Simulation summary

CsKPtCl3Br3 (R3m, no. 160), Na substituting for K, 1 out of 4 by HSE06@PBE => calculated largest eigenvalue gap in the neighborhood of the Fermi level 2.693 eV, calculated E_gap (HOMO-LUMO) 2.693 eV